Simulation summary

## amorphous In-Ga-O with In:Ga = 2:1, O atom (bonded to 3 In and 1 Ga; 3.59 Å from the defect) at interstitial H (charge +1; as a hydroxyl; nearest metals In at 2.3 Å, Ga at 2.4 Å, Ga at 2.7 Å, In at 3.0 Å and In at 3.2 Å)
DFT-r2SCAN results
remark: not checked against measurements; a learned potential made the glass; without the cell's charged background, about 0.2 eV higher per unit of positive charge; with the core hole its sign may differ
initial-state O 1s binding energy relative to the average for oxygen in the defect-free film: 0.49 eV
initial-state ΔBE(O 1s) vs. the same atom without the defect: 0.17 eV

## a-SiC:H with 42 at.% H (modeled as Si₄₀C₄₄H₆₀), reaction Si-H + H2S → Si-SH + H2 of one molecule with one Si-H bond, min. found across such bonds
PBE0-D3(BJ) on r2SCAN+rVV10 geometries results
remark: the same calculation in r2SCAN+rVV10 missed its lab check on reaction energies; the glass is a bond-switching model
reaction energy E_rxn (w.r.t. the isolated molecule and bare glass, by-product outgassed, negative if downhill): -0.79 eV

## OH⁻ attack on Si(SiH₃)₃-H (a cluster representing silicon) with Si–H cleavage in water, no added explicit waters, c(etchant) = 1 mol dm⁻³, via an associative pathway
ωB97M-V/SMD//B3LYP-D4 results
remark: this method missed its lab check; with so few waters the separated reactants lie too high, so the etchant seems too reactive
electronic energy of the pre-reaction complex with respect to the separated reactants: -7.8 kJ/mol
electronic energy of the adduct intermediate relative to the separated reactants: -55.2 kJ/mol
E_elec of the Si–H cleavage/H-transfer transition state TS2 relative to the sum of the isolated reactant energies: -3.1 kJ/mol
E_elec(PC) rel. to isolated reactants: -82.0 kJ/mol

## Hf₂Si₂O₅N₂ (amorphous), one H2 molecule, at one cell's bottleneck, in a ring of 3 Hf, 4 Si, 3 N and 4 O atoms, centred 1.86 Å from the nearest atom of the undisturbed glass, closest contact H to O 2.13 Å, at the transition state
r2SCAN+rVV10 results
remark: a learned potential made the glass
rigid-host harmonic ω_max of the guest: 4420 cm⁻¹
2nd highest guest harmonic frequency in the frozen-host approximation: 840 cm⁻¹
3rd highest harmonic normal-mode frequency of the gas species with the glass network fixed: 580 cm⁻¹
4th highest guest harmonic frequency in the frozen-host approximation: 380 cm⁻¹
5th highest guest harmonic frequency in the frozen-host approximation: 330 cm⁻¹

## hexagonal La2O3 [P-3m1], N on O's site next to Zr on La's site, charge +1, spin 1/2, on the O site with 6 La at a mean 2.73 Å, about C1 symmetry, nucleus: La with 6 O at 2.36 to 2.81 Å and 1 N at 2.64 Å, 2.64 Å from the atom with the most spin
r2SCAN on HSE06 geometries results
remark: this charge is never the stable one
Voronoi atomic spin population ρ: 0.039 electrons

## a-InGaZnO₄, In atom (bonded to 5 O; to 6 O without the defect; 3.93 Å from the defect) at an O vacancy with one H 2.2 Å away (charge -1; as H on metal; the missing O was bonded to 1 In, 1 Ga and 1 Zn; the metals nearest to the vacant site are In at 1.6 Å, Ga at 1.7 Å, Zn at 2.5 Å, Zn at 2.7 Å and Ga at 3.7 Å)
DFT-r2SCAN results
remark: not checked against measurements; a learned potential made the glass; metals trap two of the electrons, and in HSE06 such forms are almost never as stable as charge +1; without the cell's charged background, about 0.2 eV higher per unit of positive charge; with the core hole its sign may differ
initial-state In 1s binding energy relative to the average for indium in the defect-free film: -0.09 eV
initial-state ΔBE(In 1s) vs. the same atom without the defect: -0.52 eV

## Ru solute atom at a CSL interface of Mo(110) and Ti(0001), ground-state site, 1 solute atom / 1.05 nm², 15:14 surface-cell match, in-plane rotation 0.4°, strain in Ti 1.4% and -0.6%
DFT-r2SCAN results
remark: an idealized interface, with no sites tried inside the Ti; the partner has distorted
shortest Ru–Ti interatomic distance involving the solute: 2.47 Å
shortest Ru–Mo interatomic distance involving the solute: 2.70 Å
μ_Hirshfeld(Ru solute): 0.01 μB
Voronoi volume V_V of solute Ru: 14.8 Å³

## HfO₄Si [No. 141], B_Si–Si_Hf, charge 0, spin 1/2, about C1 symmetry, nucleus: B with 3 O at 1.38 to 1.39 Å, part of the defect, 3.07 Å from the atom with the most spin
DFT-HSE06 results
remark: a lower, rearranged state exists
nuclear quadrupole coupling constant of ¹¹B: 3.45 MHz
EFG asymmetry parameter η: 0.12
Voronoi atomic spin population ρ: 0.000 electrons

## amorphous 1:3:6 indium-gallium-zinc oxide, O atom (bonded to 1 In, 1 Ga and 2 Zn; 2.51 Å from the defect) at an O vacancy holding one H (charge -1; as H on metal; the missing O was bonded to 1 In, 1 Ga and 2 Zn; nearest metals Zn at 1.6 Å, Zn at 1.8 Å, Ga at 2.2 Å, In at 2.3 Å and Zn at 2.6 Å)
DFT-r2SCAN results
remark: such values missed their lab check; a learned potential made the glass; it may ionize in a larger cell; metals trap two of the electrons, and in HSE06 such forms are almost never as stable as charge +1
¹⁷O quadrupole coupling constant (C_Q): 2.83 MHz
EFG asymmetry parameter η: 0.54

## interstitial O near the interfaces of SiO₂ on 4H-SiC(0001) and (000-1), 3.1 Å into the amorphous SiO2 from interface 1, the Si face, (0001), of 4H-SiC against SiO2, bonded to 1 O + 1 Si at charge 0, bonded to 2 Si at charge -2
TASK results
remark: one site in one model; a metastable level in HSE06; the same calculation in HSE06 missed its lab check
(0/-1) charge transition level above the VBM of 4H-SiC: 0.64 eV
(-1/-2) charge transition level above the VBM of 4H-SiC: 0.72 eV

## Ta [No. 229], Sᵢ, p(S₂) = 1 bar, compound formation neglected
r2SCAN+rVV10 on rescaled r2SCAN geometries results
remark: not checked against measurements; beyond the dilute limit, so only a formal value
log₁₀ solubility of S (S/host atomic ratio) at 100 °C: 10.9
log₁₀ solubility of S (S/host atomic ratio) at 400 °C: 3.9
log₁₀ solubility of S (S/host atomic ratio) at 800 °C: 0.7

## Janus monolayer of SnS-type PbGeSe₂ with the GeSe half above and the PbSe half below, relaxed from a polar initial structure
r2SCAN+rVV10 results
remark: not checked against measurements; another form is lower than the polar one
valence-band maximum (VBM) referenced to the upper vacuum level, located 0.83 of the way along Γ→X: -5.212 eV
conduction band minimum at Y relative to the top vacuum level: -3.955 eV

## OH-terminated amorphous SiO₂ (4.1 OH nm⁻²), band of the Si-O stretch of OH bonded to Si (the lower in wavenumber of 2 such; one mode per cell) at the reacting site before the step O-SiHCl2* + H2O → O-SiHCl(OH)* + HCl (earlier: SiHCl3 binds at O-H and loses Cl as HCl), supercell cross-section 1.5 nm²
r2SCAN+rVV10 results
remark: one small patch, and a learned potential made the glass
mean bond length ⟨r⟩ of the stretching bonds: 1.626 Å
Cartesian harmonic force constant k coupling the two atoms along their bond: 26.2 eV/Å²

## gas-phase ligand-exchange reaction Pt(CH₂CHCH₂)₂ + Si₂H₆ → PtH(CH₂CHCH₂) + CH₂CHCH₂SiH₂SiH₃
ωB97M-V//ωB97X-D3(BJ) results
remark: not checked against measurements
ΔH_r(T = 298 K): 105.6 kJ/mol
reaction free energy ΔG at 100 °C and 1 bar: 85.9 kJ/mol
reaction free energy ΔG at 200 °C and 1 bar: 81.2 kJ/mol
reaction free energy ΔG at 300 °C and 1 bar: 76.5 kJ/mol
reaction free energy ΔG at 400 °C and 1 bar: 72.0 kJ/mol

## tetragonal rutile O₂Sn, Ga_Sn–Zn_Sn, charge -2, spin 1/2, about Cs symmetry, nucleus: Zn with 6 O at 2.04 to 2.29 Å, part of the defect, 2.29 Å from the atom with the most spin
DFT-HSE06 results
remark: the isotropic part lacks core polarization
⁶⁷Zn principal hyperfine coupling constant (smallest in magnitude): -4.91 MHz
middle ⁶⁷Zn A-tensor principal value (ordered by magnitude): -5.07 MHz
zinc-67 hyperfine interaction along the principal axis of strongest coupling: -5.65 MHz

## monoclinic HfO2 [P21/c], Tc on Hf's site, charge 0, spin 3/2, about C1 symmetry, nucleus: O with 1 Tc at 2.02 Å and 2 Hf at 2.10 to 2.16 Å, 2.02 Å from the atom with the most spin
DFT-HSE06 results
principal component of A(¹⁷O) with the smallest absolute value: 0.04 MHz
¹⁷O HFC principal value A_ii (second largest in magnitude): -5.09 MHz
¹⁷O A-tensor eigenvalue of largest magnitude: 5.94 MHz
core-polarization contribution to the ¹⁷O isotropic hyperfine coupling constant: 2.69 MHz

## an extra Ba atom in amorphous Si2N2O, Fermi level at mid-gap
HSE06 on r2SCAN geometries results
remark: not checked against measurements; a learned potential made the glass; no lower charge was tried
energetically favored charge state: 2 e

## TiCpCl3 adsorbed on Al-terminated Al3Ti(110) precovered with 17.1 Al per nm², cell cross-section 1.4 nm^2
rev-vdW-DF2 results
q_ads (Bader): -0.86 e
ΔΦ_ads: -0.56 eV
maximum harmonic vibrational wavenumber of the adsorbate: 3161 cm⁻¹

## amorphous In-Ga-O with In:Ga = 1:2, Ga atom (bonded to 4 O at 1.81 to 1.88 Å), pristine structure from quench run 6
DFT-r2SCAN results
remark: such values missed their lab check; a learned potential made the glass
C_Q(⁷¹Ga): 25.1 MHz
EFG asymmetry parameter η: 0.11

## pristine monoclinic ZrO₂(001), Mo atom (in ClMoO2; bonded to 2 O and Cl, and to 2 O of the surface) of reacted MoO2Cl2 (split into ClMoO2 (on O and Zr) and Cl (on Zr)), 0.93 nm⁻² coverage
HSE06 ΔSCF on r2SCAN+rVV10 geometries results
remark: its lab check passed, but had no case like this; the surface is metastable, as it has a lower form; its calibration, in a metal, may not carry over; other products may be lower; less sure, as electrons probably drifted into a level that the hole pulls down; functionals disagree widely; less sure for a transition metal in a compound
Mo 3d5/2 binding energy (referenced to the vacuum level of the adsorbate-free surface, calibrated to one measured line): 239.17 eV

## Ge4Se3S [P-1], Ge-site Gd, at the 2i position of the ordered alloy, a site surrounded by 1 S and 2 Se atoms at 2.53 Å on average
DD-RSH-CAM results
d_min(Gd–S), q = +1: 2.79 Å
off-center displacement of Gd (charge state +1): 0.51 Å

## c-Si, Al_Si–Se_Si, charge 0, spin 1/2, about C3v symmetry, nucleus: Si with 4 Si at 2.36 Å, 3.7 Å from the atom with the most spin, mean of 6 alike
PBEsol on HSE06 geometries results
remark: probably depends on the cell's size; the isotropic part lacks core polarization
Fermi-contact hyperfine coupling a for silicon-29: -13.8 MHz
A_dip(²⁹Si) (A∥ = A_iso + 2A_dip): -0.66 MHz

## barium-doped Hf₀.₅Zr₀.₅O₂, antipolar orthorhombic phase (Pbca), 3.12% of cation sites doped, 1.56% of oxygen sites vacant as compensation, in-plane lattice fixed to the polar phase's (111) plane at 0% biaxial strain, most stable orientation of this phase, one Zr₁₆Hf₁₅BaO₆₃ special quasirandom structure
r2SCAN+rVV10 results
volume per cation site: 33.80 Å³
average biaxial film stress σ_f (compressive negative): 1.3 GPa

## monoclinic (P21/c) Hf0.5Zr0.5O2 with Al on 3.12% of the cation sites and P on 3.12% of the cation sites, stress-free, one quasi-random Hf15Zr15AlPO64 cell
r2SCAN+rVV10 results
remark: not checked against measurements
ΔE relative to the polar Pca2_1 phase: -47.3 meV per formula unit

## θ-NTa, Zr_Ta–Vac_Ta, at the global minimum of its migration energy profile
DFT-r2SCAN results
remark: not checked against measurements
on-site magnetic moment of the solute: 0.0 μB
total magnetization change on defect formation: 0.7 μB

## 4H-CSi, Si_C–Oᵢ, h configuration on the C sublattice, M(q = -1) = 1 μ_B, M(q = -2) = 0 μ_B
DFT-HSE06 results
remark: one charge is never the lowest (negative U)
(1-/2-) CTL above the VBM: 2.36 eV
(1-/2-) CTL below the CBM: 0.78 eV

## Ge–Si bond scission in aqueous Ge(OH)₃-SiH₃, a molecular model of SiGe, by H2O with the aid of NH₃, 3 additional explicit water molecules, 1 M etchant, associative mechanism
ωB97M-V/SMD//B3LYP-D4 results
remark: this method missed its lab check
E_elec(PC) rel. to isolated reactants: -50.6 kJ/mol

## amorphous In-Zn oxide (In:Zn = 2:1), O atom (bonded to 2 In and 1 Zn at 2.03 to 2.11 Å), defect-free, quenched sample 3
HSE06 on r2SCAN geometries results
remark: such values missed their lab check; a learned potential made the glass
¹⁷O quadrupole coupling constant (C_Q): 5.53 MHz

## zinc-blende ZnS [F-43m], Pb on Zn's site, net spin 1 μB at charge +1 and 0 μB at charge 0
DFT-HSE06 results
mass-weighted lattice relaxation ΔQ between the +1 and 0 charge states: 1.78 amu^½ Å
ΔR_max between charge states +1 and 0: 0.12 Å

## the reaction RhCl3* → RhCl2* + Cl* on Rh(111) precovered with 9.9 Si per nm², 1.01 nm² cell
r2SCAN+rVV10//rev-vdW-DF2 results
remark: the same calculation in rev-vdW-DF2 missed its lab check on clean surfaces' barriers; the slab's lower magnetic state isn't used; the clean surface's value is doubtful
transition-state energy relative to that on the clean surface, both referenced to the gas phase: -1.89 eV

## transition state for diffusion of H into the Si-terminated hexagonal MoSi2(10-11) surface, H coverage 1.4 atoms/nm², between the most stable subsurface sites at depths of up to 2.15 Å and 2.15–4.3 Å
rev-vdW-DF2 results
H vib. freq. (fixed host, lower of 2 modes ⊥ to path): 1180 cm⁻¹
frequency ν of the stiffer of the two H vibrations perpendicular to the diffusion path, host held fixed: 1663 cm⁻¹

## MgO [Fm-3m], Pt on Mg's site, charge +1, spin 1/2, about D4h symmetry, nucleus: Mg with 6 O at 2.07 to 2.18 Å, 4.24 Å from the atom with the most spin, mean of 4 alike
DD-PBE0 on HSE06 geometries results
²⁵Mg quadrupolar coupling constant C_Q: 4.43 MHz
Voronoi atomic spin population ρ: 0.001 electrons